| Formula | Symmetry | System | Theory | Remark | Result |
|---|---|---|---|---|---|
| AlGaO$_3$ | Cc | at the lattice parameters of InAlO$_3$ | DFT-PBE | - | average nearest-neighbor distance 1.864 angstrom; mean distance d$_{avg}$ of the 5 nearest atoms from the Ga site 2.042 angstrom |
| SrCaTi2O6 | Cmmm | +2% biaxial strain in the (001) plane | DFT (r2SCAN) | doubtful | strain energy E$_s$ 9.188 meV/atom |
| AlB2N2P | P3m1 | - | DFT (r2SCAN) | - | heat of formation -0.73 eV/atom |
| Pb3C2Ge | I-4m2 | - | DFT-PBE | - | heat of formation 1.14 eV/atom |
| ordered CdScAl$_{0.5}$Ga$_{0.5}$O$_4$ | Pm | - | MACE-MPA-0 (machine-learned potential) | - | lowest optical phonon frequency at Γ (imaginary shown as negative) 65.48 cm^-1 |
| CuPt-ordered GaP$_{0.5}$As$_{0.5}$ | - | - | MACE-MPA-0+D3(BJ) (machine-learned potential) | - | VRH shear modulus G 40.63 GPa; modulus of elasticity (Hill average) 104.4 GPa; C$_{11}$ 142.6 GPa; C$_{12}$ 53.99 GPa; C$_{13}$ 46.10 GPa; C$_{33}$ 149.2 GPa |
| In2Si2O7 | C2/m | +2.25% biaxial strain in the (100) plane, other dimensions held | DFT-PBE | - | strain energy E$_s$ 11.65 meV/atom; half-trace of the in-plane stress tensor (compression negative) 6.807 GPa |
| ordered Hg$_{0.25}$Cd$_{0.75}$S$_{0.5}$Se$_{0.5}$ | P3m1 | ε$_{biax}$ = +1% in the (0001) plane | HSE06@PBE | - | calculated energy band gap 1.12 eV |
| Mg2BiCl | R3m | - | MACE-MPA-0 (machine-learned potential) | - | lowest optical phonon frequency at Γ (imaginary shown as negative) -49.32 cm^-1 |
| MoInCsS$_4$ | F$\bar{4}$3m | - | PET-OMat-S (machine-learned potential) | - | heat of formation -0.50 eV/atom |
| SiGe | P-3m1 | - | DFT (r2SCAN) | - | elastic Debye temperature θ$_D$ 474.0 K |
| ordered W$_{0.5}$Mo$_{0.5}$Se$_2$ | - | two-dimensional structure, strained +3% along both in-plane axes | HSE03 | - | calculated direct band gap 1.619 eV |